compound; system; functional; remark; result
freestanding ZrO2 membrane with (100) faces and 4 cation layers, derived from the centrosymmetric Pbcn polymorph; clean slab, indexed to a 5.0 × 5.6 × 5.2 Å bulk cell; LDA on r2SCAN+rVV10 geometries; not checked against measurements; energy of the parent bulk crystal relative to the bulk monoclinic (P21/c) phase 198.1 meV per cation
unsupported (110) nanosheet comprising 8 cationic layers of t-HfO2 (P42/nmc); clean slab, indexed to a 3.6 × 3.6 × 5.2 Å bulk cell; r2SCAN on r2SCAN+rVV10 geometries; not checked against measurements; energy of the parent bulk crystal relative to the bulk monoclinic (P21/c) phase 147.5 meV per cation
freestanding Hf0.5Zr0.5O2 membrane with (111) faces and 3 cation layers, derived from the polar oIII polymorph (Pca2_1); polar axis c, Hf and Zr in alternate planes, in-plane lattice relaxed, with areas as cut, bare; HSE06 on r2SCAN+rVV10 geometries; not checked against measurements; "energy of the parent bulk crystal relative to the bulk monoclinic (P21/c) phase 66.5 meV per cation; vacuum level step across the film (positive-polarization side minus negative-polarization side) -1.28 eV"